Simulation summary

Pd6AgAl [P4/mmm] was studied in r2SCAN, where its V$_{zz}$ at the Ag nucleus equals 0.76 ×10²¹ V/m², its electric field gradient asymmetry η at the silver nucleus equals 0.00, its V$_{zz}$ at the Al nucleus equals -0.47 ×10²¹ V/m², its electric field gradient asymmetry η at the aluminum nucleus equals 0.00, its size of the Al NMR quadrupolar coupling C$_{Q}$ equals 1.66 MHz and its Al NQR frequency ν$_{NQR}$ (highest line) equals 0.497 MHz.

Within r2SCAN, GeLa$_{2}$Pt$_{3}$ [Pmm2, no. 25] is found to have a V$_{zz}$ at the Ge nucleus of 11.3 ×10²¹ V/m², an electric field gradient asymmetry η at the germanium nucleus of 0.10, a size of the Ge NMR quadrupolar coupling C$_{Q}$ of 53.8 MHz and a Ge NQR frequency ν$_{NQR}$ (highest line) of 8.95 MHz.

Au$_{3}$NiSc$_{4}$ [P4/mmm, no. 123] was studied in r2SCAN, where its V$_{zz}$ at the Ni nucleus equals 0.53 ×10²¹ V/m², its electric field gradient asymmetry η at the nickel nucleus equals 0.00, its size of the Ni NMR quadrupolar coupling C$_{Q}$ equals 2.07 MHz and its Ni NQR frequency ν$_{NQR}$ (highest line) equals 1.03 MHz.

Within r2SCAN+rVV10, (C$_{4}$H$_{8}$N$_{10}$)Cl$_{2}$·2H$_{2}$O [P$\bar{1}$, no. 2] is found to have a V$_{zz}$ at the O nucleus of -13.4 ×10²¹ V/m², an electric field gradient asymmetry η at the oxygen nucleus of 0.83, a size of the O NMR quadrupolar coupling C$_{Q}$ of 8.29 MHz, an O NQR frequency ν$_{NQR}$ (highest line) of 2.26 MHz, a V$_{zz}$ at the Cl nucleus of 1.68 ×10²¹ V/m² and an electric field gradient asymmetry η at the chlorine nucleus of 0.86.

Cs$_{2}$PbTl$_{3}$ [C2/c, no. 15] was studied in r2SCAN, where its V$_{zz}$ at the Cs nucleus equals 6.26 ×10²¹ V/m², its electric field gradient asymmetry η at the cesium nucleus equals 0.24, its size of the Cs NMR quadrupolar coupling C$_{Q}$ equals 0.519 MHz, its Cs NQR frequency ν$_{NQR}$ (highest line) equals 0.111 MHz, its V$_{zz}$ at the Pb nucleus equals -20.4 ×10²¹ V/m² and its electric field gradient asymmetry η at the lead nucleus equals 0.37.

Within r2SCAN+U, Br$_{2}$Cu$_{3}$O$_{4}$Ra$_{2}$ [I4/mmm, no. 139] is found to have a V$_{zz}$ at the Ra nucleus of -15.5 ×10²¹ V/m², an electric field gradient asymmetry η at the radium nucleus of 0.00, a V$_{zz}$ at the O nucleus of 8.96 ×10²¹ V/m², an electric field gradient asymmetry η at the oxygen nucleus of 0.52, a size of the O NMR quadrupolar coupling C$_{Q}$ of 5.55 MHz and an O NQR frequency ν$_{NQR}$ (highest line) of 1.59 MHz.

Within r2SCAN, YAuGa6 [P4/mmm] is found to have a V$_{zz}$ at the Y nucleus of 0.95 ×10²¹ V/m² and an electric field gradient asymmetry η at the yttrium nucleus of 0.00.

AgCu$_{2}$F$_{5}$ [P2$_{1}$/m, no. 11] was studied in r2SCAN+U, where its V$_{zz}$ at the Ag nucleus equals 2.79 ×10²¹ V/m², its electric field gradient asymmetry η at the silver nucleus equals 0.17, its V$_{zz}$ at the Cu nucleus equals -22.2 ×10²¹ V/m², its electric field gradient asymmetry η at the copper nucleus equals 0.58, its size of the Cu NMR quadrupolar coupling C$_{Q}$ equals 118 MHz and its Cu NQR frequency ν$_{NQR}$ (highest line) equals 62.3 MHz.

Within r2SCAN, In$_{3}$MgSc$_{4}$ [Pmma, no. 51] is found to have a V$_{zz}$ at the Mg nucleus of -1.20 ×10²¹ V/m², an electric field gradient asymmetry η at the magnesium nucleus of 0.01, a size of the Mg NMR quadrupolar coupling C$_{Q}$ of 5.79 MHz and a Mg NQR frequency ν$_{NQR}$ (highest line) of 1.74 MHz.

Within r2SCAN, O$_{8}$P$_{2}$Ta [Pnma, no. 62] is found to have a V$_{zz}$ at the Ta nucleus of 9.60 ×10²¹ V/m², an electric field gradient asymmetry η at the tantalum nucleus of 0.74, a size of the Ta NMR quadrupolar coupling C$_{Q}$ of 736 MHz and a Ta NQR frequency ν$_{NQR}$ (highest line) of 149 MHz.

FePPdSr [P4/nmm, no. 129] was studied in r2SCAN, where its V$_{zz}$ at the P nucleus equals 0.63 ×10²¹ V/m² and its electric field gradient asymmetry η at the phosphorus nucleus equals 0.13.

Within r2SCAN, Fe$_{3}$Ni$_{6}$Zn [P2$_{1}$/m, no. 11] is found to have a V$_{zz}$ at the Zn nucleus of -0.67 ×10²¹ V/m², an electric field gradient asymmetry η at the zinc nucleus of 0.92, a size of the Zn NMR quadrupolar coupling C$_{Q}$ of 1.97 MHz and a Zn NQR frequency ν$_{NQR}$ (highest line) of 0.529 MHz.

Ge$_{2}$RhSc$_{2}$ [C2/m, no. 12] was studied in r2SCAN, where its V$_{zz}$ at the Rh nucleus equals 5.19 ×10²¹ V/m² and its electric field gradient asymmetry η at the rhodium nucleus equals 0.38.

F$_{6}$K$_{2}$TlY [R3, no. 146] was studied in r2SCAN, where its V$_{zz}$ at the Tl nucleus equals 4.31 ×10²¹ V/m², its electric field gradient asymmetry η at the thallium nucleus equals 0.00, its V$_{zz}$ at the Y nucleus equals 1.89 ×10²¹ V/m² and its electric field gradient asymmetry η at the yttrium nucleus equals 0.00.

InGaF6 [P-31c] was studied in r2SCAN, where its V$_{zz}$ at the In nucleus equals -2.48 ×10²¹ V/m², its electric field gradient asymmetry η at the indium nucleus equals 0.00, its size of the In NMR quadrupolar coupling C$_{Q}$ equals 46.3 MHz, its In NQR frequency ν$_{NQR}$ (highest line) equals 7.72 MHz, its V$_{zz}$ at the Ga nucleus equals -0.66 ×10²¹ V/m² and its electric field gradient asymmetry η at the gallium nucleus equals 0.00.

Within r2SCAN, Ga$_{5}$In$_{2}$Mg$_{4}$ [P2/m, no. 10] is found to have a V$_{zz}$ at the In nucleus of 7.88 ×10²¹ V/m², an electric field gradient asymmetry η at the indium nucleus of 0.22, a size of the In NMR quadrupolar coupling C$_{Q}$ of 147 MHz and an In NQR frequency ν$_{NQR}$ (highest line) of 24.4 MHz.

Within r2SCAN, BeF$_{4}$Sr [P2$_{1}$/c, no. 14] is found to have a V$_{zz}$ at the Sr nucleus of -4.78 ×10²¹ V/m², an electric field gradient asymmetry η at the strontium nucleus of 0.87, a size of the Sr NMR quadrupolar coupling C$_{Q}$ of 35.3 MHz, a Sr NQR frequency ν$_{NQR}$ (highest line) of 5.50 MHz, a V$_{zz}$ at the Be nucleus of -0.095 ×10²¹ V/m² and an electric field gradient asymmetry η at the beryllium nucleus of 0.28.

InIr$_{5}$Nb$_{4}$ [P4/mmm, no. 123] was studied in r2SCAN, where its V$_{zz}$ at the In nucleus equals -2.87 ×10²¹ V/m², its electric field gradient asymmetry η at the indium nucleus equals 0.00, its size of the In NMR quadrupolar coupling C$_{Q}$ equals 53.5 MHz and its In NQR frequency ν$_{NQR}$ (highest line) equals 8.92 MHz.

GaO$_{24}$P$_{6}$Sb$_{3}$ [R3, no. 146] was studied in r2SCAN, where its V$_{zz}$ at the Ga nucleus equals -0.48 ×10²¹ V/m², its electric field gradient asymmetry η at the gallium nucleus equals 0.00, its size of the Ga NMR quadrupolar coupling C$_{Q}$ equals 1.98 MHz and its Ga NQR frequency ν$_{NQR}$ (highest line) equals 0.990 MHz.

Within r2SCAN, As$_{3}$Cu$_{2}$PSi$_{2}$ [C2, no. 5] is found to have a V$_{zz}$ at the Cu nucleus of -2.13 ×10²¹ V/m², an electric field gradient asymmetry η at the copper nucleus of 0.51, a size of the Cu NMR quadrupolar coupling C$_{Q}$ of 11.3 MHz, a Cu NQR frequency ν$_{NQR}$ (highest line) of 5.91 MHz, a V$_{zz}$ at the Si nucleus of -0.57 ×10²¹ V/m² and an electric field gradient asymmetry η at the silicon nucleus of 0.55.

rutile O$_{2}$Ru was studied in r2SCAN, where its V$_{zz}$ at the Ru nucleus equals 9.30 ×10²¹ V/m², its electric field gradient asymmetry η at the ruthenium nucleus equals 0.80, its size of the Ru NMR quadrupolar coupling C$_{Q}$ equals 103 MHz, its Ru NQR frequency ν$_{NQR}$ (highest line) equals 28.3 MHz, its V$_{zz}$ at the O nucleus equals -4.53 ×10²¹ V/m² and its electric field gradient asymmetry η at the oxygen nucleus equals 0.37.

Within r2SCAN, Pt$_{2}$Si$_{2}$SrZn [P$\bar{3}$m1, no. 164] is found to have a V$_{zz}$ at the Sr nucleus of -2.54 ×10²¹ V/m², an electric field gradient asymmetry η at the strontium nucleus of 0.00, a size of the Sr NMR quadrupolar coupling C$_{Q}$ of 18.7 MHz, a Sr NQR frequency ν$_{NQR}$ (highest line) of 3.12 MHz, a V$_{zz}$ at the Zn nucleus of 2.91 ×10²¹ V/m² and an electric field gradient asymmetry η at the zinc nucleus of 0.00.

Within r2SCAN, C$_{4}$TaTi$_{5}$ [C2/m, no. 12] is found to have a V$_{zz}$ at the Ta nucleus of -8.03 ×10²¹ V/m², an electric field gradient asymmetry η at the tantalum nucleus of 0.05, a size of the Ta NMR quadrupolar coupling C$_{Q}$ of 615 MHz and a Ta NQR frequency ν$_{NQR}$ (highest line) of 132 MHz.

YNi2Al2 [I4/mmm] was studied in r2SCAN, where its V$_{zz}$ at the Y nucleus equals 7.63 ×10²¹ V/m², its electric field gradient asymmetry η at the yttrium nucleus equals 0.00, its V$_{zz}$ at the Ni nucleus equals 0.94 ×10²¹ V/m², its electric field gradient asymmetry η at the nickel nucleus equals 0.00, its size of the Ni NMR quadrupolar coupling C$_{Q}$ equals 3.70 MHz and its Ni NQR frequency ν$_{NQR}$ (highest line) equals 1.85 MHz.

Within r2SCAN+rVV10, AgCaSe$_{3}$Y [P2$_{1}$/m, no. 11] is found to have a V$_{zz}$ at the Ag nucleus of 4.23 ×10²¹ V/m², an electric field gradient asymmetry η at the silver nucleus of 0.12, a V$_{zz}$ at the Ca nucleus of -1.25 ×10²¹ V/m², an electric field gradient asymmetry η at the calcium nucleus of 0.48, a size of the Ca NMR quadrupolar coupling C$_{Q}$ of 1.23 MHz and a Ca NQR frequency ν$_{NQR}$ (highest line) of 0.257 MHz.

Within r2SCAN, AlNi$_{4}$Sc$_{2}$Si$_{3}$ [P$\bar{4}$m2, no. 115] is found to have a V$_{zz}$ at the Sc nucleus of 1.96 ×10²¹ V/m², an electric field gradient asymmetry η at the scandium nucleus of 0.58, a size of the Sc NMR quadrupolar coupling C$_{Q}$ of 10.4 MHz, a Sc NQR frequency ν$_{NQR}$ (highest line) of 2.15 MHz, a V$_{zz}$ at the Al nucleus of -1.27 ×10²¹ V/m² and an electric field gradient asymmetry η at the aluminum nucleus of 0.00.

Within r2SCAN, Sr3Mg9Zn2 [Immm] is found to have a V$_{zz}$ at the Zn nucleus of 3.58 ×10²¹ V/m², an electric field gradient asymmetry η at the zinc nucleus of 0.10, a size of the Zn NMR quadrupolar coupling C$_{Q}$ of 10.6 MHz and a Zn NQR frequency ν$_{NQR}$ (highest line) of 3.16 MHz.

Within r2SCAN, tetragonal Ba$_{2}$O$_{6}$TaY is found to have a V$_{zz}$ at the Ba nucleus of -3.04 ×10²¹ V/m², an electric field gradient asymmetry η at the barium nucleus of 0.00, a size of the Ba NMR quadrupolar coupling C$_{Q}$ of 17.3 MHz, a Ba NQR frequency ν$_{NQR}$ (highest line) of 8.67 MHz, a V$_{zz}$ at the Y nucleus of 0.014 ×10²¹ V/m² and an electric field gradient asymmetry η at the yttrium nucleus of 0.00.

Within r2SCAN+rVV10, TaF5 [Pnma] is found to have a V$_{zz}$ at the Ta nucleus of -26.6 ×10²¹ V/m², an electric field gradient asymmetry η at the tantalum nucleus of 0.30, a size of the Ta NMR quadrupolar coupling C$_{Q}$ of 2041 MHz and a Ta NQR frequency ν$_{NQR}$ (highest line) of 433 MHz.

Within r2SCAN, Au$_{2}$Mg$_{2}$SrZn$_{2}$ [R$\bar{3}$m, no. 166] is found to have a V$_{zz}$ at the Sr nucleus of -2.96 ×10²¹ V/m², an electric field gradient asymmetry η at the strontium nucleus of 0.00, a size of the Sr NMR quadrupolar coupling C$_{Q}$ of 21.8 MHz, a Sr NQR frequency ν$_{NQR}$ (highest line) of 3.64 MHz, a V$_{zz}$ at the Mg nucleus of 0.33 ×10²¹ V/m² and an electric field gradient asymmetry η at the magnesium nucleus of 0.00.

Within r2SCAN, Pt$_{3}$TiZn$_{2}$ [P$\bar{3}$m1, no. 164] is found to have a V$_{zz}$ at the Ti nucleus of 0.33 ×10²¹ V/m², an electric field gradient asymmetry η at the titanium nucleus of 0.00, a size of the Ti NMR quadrupolar coupling C$_{Q}$ of 1.97 MHz and a Ti NQR frequency ν$_{NQR}$ (highest line) of 0.423 MHz.

AgLa$_{3}$O [Cmcm, no. 63] was studied in r2SCAN+rVV10, where its V$_{zz}$ at the Ag nucleus equals 5.61 ×10²¹ V/m², its electric field gradient asymmetry η at the silver nucleus equals 0.47, its V$_{zz}$ at the O nucleus equals -0.32 ×10²¹ V/m², its electric field gradient asymmetry η at the oxygen nucleus equals 0.15, its size of the O NMR quadrupolar coupling C$_{Q}$ equals 0.200 MHz and its O NQR frequency ν$_{NQR}$ (highest line) equals 0.060 MHz.